When GaPtNi2 (Cmcm) is calculated with r2SCAN, the ΔH_f is -0.37 eV atom⁻¹.